Calculated properties

- Si [Fd$\bar{3}$m, cubic], substitutional As on the Si site at the (111) extrinsic stacking fault, net charge +1 e: r2SCAN (VASP) (remark: not checked against measurements) segregation energy (on the site nearest the fault plane, negative if bound) 0.018 eV, segregation energy (on the lowest site near the fault, negative if bound) -0.021 eV
- SiC [F-43m], Sb on Si's site at the intrinsic stacking fault on (111), charge +1: HSE06 on r2SCAN geometries (VASP) (remark: not checked against measurements; uncertain by about 0.01 eV from the potential step across the fault) segregation energy (on the site nearest the fault plane, negative if bound, from the side of the polar fault on which the guest's energy is lower) 0.103 eV, segregation energy (on the lowest site near the fault, negative if bound, from the side of the polar fault on which the guest's energy is lower) 0.024 eV
- substitutional S at the Cu site 1.0 Å below the Al-terminated θ-CuAl$_{2}$(001) surface, relaxed S position: off-site: BEEF-vdW on rescaled rev-vdW-DF2 geometries (remark: the same calculation in rev-vdW-DF2 missed its lab check on pure metals; reference state: a host atom moved far off its site) segregation energy (from the like site 3.5 Å deep, negative if this site is favored) -2.43 eV
- NiAl [Pm-3m], Mn on Ni's site at the antiphase boundary on (110), with a shift of 1/2[1-11], after sliding sideways from the ideal structure: PBEsol on r2SCAN geometries (remark: not checked against measurements; this method finds another magnetic state) segregation energy (on the site nearest the fault plane, negative if bound) -0.073 eV
- single B dopant replacing a host atom 1.2 Å under the Cu(110) surface, relaxed B position: off-site: rev-vdW-DF2 (remark: this method missed its lab check on pure metals; a whole plane shifted sideways, so it may depend on the slab's size; reference state: a whole plane shifted sideways, so it may depend on the slab's size) segregation energy (from the like site 3.7 Å deep, negative if this site is favored) -0.41 eV
- GaN [P6$_{3}$mc, hexagonal], H occupying an interstitial site at the (11$\bar{2}$0)-plane prismatic SF, displacement vector 1/2[1$\bar{1}$01], charge state +1: HSE06 on r2SCAN geometries (remark: not checked against measurements) segregation energy (on the lowest site in the fault, negative if bound) -1.063 eV
- TiSi2 [Fddd], Ga on Ti's site at the stacking fault on (001), with a shift of 1/4[110], axes b < a < c: DFT (r2SCAN) (remark: not checked against measurements) segregation energy (on the site nearest the fault plane, negative if bound) -0.285 eV
- F_Si in CoSi(100) (Co/Si-terminated, site depth 3.0 Å), relaxed F position: off-site: rev-vdW-DF2 (remark: this method missed its lab check on pure metals) segregation energy (from the like site 4.4 Å deep, negative if this site is favored) -0.31 eV
- Ru [P6$_{3}$/mmc, hexagonal], Ga substituting for Ru at the I1 intrinsic stacking fault on (0001): RPBE on r2SCAN geometries (remark: not checked against measurements; the reference site may not be converged) segregation energy (on the site nearest the fault plane, negative if bound) -0.300 eV
- Sn in place of one Ni atom 0.7 Å below the Ni-terminated δ-Ni2Si(100) surface, axes b < a < c, Sn relaxes off the site: RPBE on rescaled rev-vdW-DF2 geometries (remark: the same calculation in rev-vdW-DF2 missed its lab check on pure metals; reference state: a host atom moved far off its site) segregation energy (from the like site 3.8 Å deep, negative if this site is favored) -2.52 eV
- AlN [P6$_{3}$mc, hexagonal], Ga replacing Al at the I$_{2}$ fault, (0001) plane,, net charge 0 e: HSE06 on r2SCAN geometries (remark: not checked against measurements) segregation energy (on the site nearest the fault plane, negative if bound) -0.077 eV
- ScSi(010) slab with one Ni atom substituted at the Si site 2.1 Å below its Sc-terminated surface, axes c < a < b: r2SCAN+rVV10 on rescaled rev-vdW-DF2 geometries (remark: the same calculation in rev-vdW-DF2 missed its lab check on pure metals; reference state: run without spin, though it may be magnetic) segregation energy (from the like site 5.4 Å deep, negative if this site is favored) -0.27 eV
- ZnSe [F-43m], I on Se's site at the intrinsic stacking fault on (111), charge +1: HSE06 on r2SCAN geometries (remark: not checked against measurements) segregation energy (on the site nearest the fault plane, negative if bound, from the side of the polar fault on which the guest's energy is lower) -0.006 eV, segregation energy (on the lowest site near the fault, negative if bound, from the side of the polar fault on which the guest's energy is lower) -0.012 eV
- Ir [Fm$\bar{3}$m, cubic], substitutional Cr solute on the Ir site at a coherent (111) twin boundary: PBEsol on r2SCAN geometries (remark: not checked against measurements; this method finds another magnetic state) segregation energy (on the site nearest the fault plane, negative if bound) -0.109 eV, segregation energy (on the lowest site near the fault, negative if bound) -0.092 eV
- ZnO [P6$_{3}$mc, hexagonal], Cu substituting for Zn at the I1 intrinsic stacking fault on (0001), net charge -1 e: DFT (r2SCAN) (remark: not checked against measurements; the charge may not stay on the guest) segregation energy (on the site nearest the fault plane, negative if bound, from the side of the polar fault on which the guest's energy is lower) 0.039 eV, segregation energy (on the lowest site near the fault, negative if bound, from the side of the polar fault on which the guest's energy is lower) -0.009 eV
- Ta [Im$\bar{3}$m, cubic], substitutional Pd solute on the Ta site at a coherent (112) twin boundary, after in-plane rigid-body translation from the ideal configuration: PBEsol on r2SCAN geometries (remark: not checked against measurements) segregation energy (on the site nearest the fault plane, negative if bound) 0.010 eV
- InSb [F-43m], B on In's site at the intrinsic stacking fault on (111), charge 0: r2SCAN (VASP) (remark: not checked against measurements; the reference site may not be converged) segregation energy (on the site nearest the fault plane, negative if bound) 0.041 eV, segregation energy (on the lowest site near the fault, negative if bound) 0.002 eV
- GaAs [F$\bar{4}$3m, cubic], Bi substituting for As at the (110) antiphase boundary, after in-plane rigid-body translation from the ideal configuration, in the 0 charge state: PBEsol on rescaled r2SCAN geometries (VASP) (remark: not checked against measurements; the reference site may not be converged) segregation energy (on the site nearest the fault plane, negative if bound) -0.237 eV
- AlSb [F$\bar{4}$3m, cubic], Fe_Al at the (111) intrinsic stacking fault, net charge 0 e: HSE06 on r2SCAN geometries (remark: not checked against measurements) segregation energy (on the site nearest the fault plane, negative if bound) -0.015 eV, segregation energy (on the lowest site near the fault, negative if bound) -0.016 eV
- Au [Fm$\bar{3}$m, cubic], bismuth on the gold sublattice at the γ$_{us}$ configuration for (111) slip by 1/6[11$\bar{2}$]: DFT (r2SCAN) (remark: not checked against measurements) segregation energy (on the site nearest the fault plane, negative if bound) -0.153 eV, change in the fault energy per 1% of sites (estimated for a dilute random solution) -3.0 mJ/m²
- InAs [F$\bar{4}$3m, cubic], Cu interstitial at a (110) APB, after in-plane rigid-body translation from the ideal configuration, in the +1 charge state: PBEsol on r2SCAN geometries (remark: not checked against measurements) segregation energy (on the lowest site in the fault, negative if bound) -0.049 eV
- Pt [Fm$\bar{3}$m, cubic], Os_Pt at the (111) intrinsic stacking fault: RPBE on r2SCAN geometries (remark: not checked against measurements) segregation energy (on the site nearest the fault plane, negative if bound) 0.004 eV, segregation energy (on the lowest site near the fault, negative if bound) -0.028 eV
- RhAl [Pm$\bar{3}$m, cubic], Pd substituting for Al at the (110) antiphase boundary, displacement vector 1/2[1$\bar{1}$1], after lateral displacement from the ideal structure: PBEsol on r2SCAN geometries (remark: not checked against measurements; the reference site may not be converged) segregation energy (on the site nearest the fault plane, negative if bound) 0.176 eV
- W [Im-3m], Os on W's site at the top of the slip by 1/2[1-11] on (110): DFT (r2SCAN) (remark: not checked against measurements) segregation energy (on the site nearest the fault plane, negative if bound) -0.667 eV, change in the fault energy per 1% of sites (estimated for a dilute random solution) -45.0 mJ/m²